Simulation summary

r2SCAN shifted to the HSE06 gap run on NaSr2AcO4 [P2/m] finished: refractive index at long wavelengths = 1.84, electronic permittivity = 3.39, refractive index at 589 nm = 1.88, birefringence at long wavelengths = 0.038, birefringence at 589 nm = 0.041, Abbe number = 36
r2SCAN+rVV10 shifted to the HSE06 gap run on CsNaHgSe [P4/nmm] finished: refractive index at long wavelengths = 2.47, electronic permittivity = 6.10, refractive index at 589 nm = 2.33, birefringence at long wavelengths = 0.061, birefringence at 589 nm = 0.053, onset of direct absorption at 1 per μm = 1.00 eV
r2SCAN+U shifted to the HSE06 gap run on columbite-(Mn) (MnNb2O6) finished: refractive index at long wavelengths = 2.26, electronic permittivity = 5.10, refractive index at 589 nm = 2.35, birefringence at long wavelengths = 0.100, birefringence at 589 nm = 0.121, Abbe number = 18
r2SCAN+rVV10 shifted to the HSE06 gap run on C12H18Au2CuN6 [P21] finished: refractive index at long wavelengths = 1.75, electronic permittivity = 3.05, refractive index at 589 nm = 1.78, birefringence at long wavelengths = 0.120, birefringence at 589 nm = 0.128, Abbe number = 26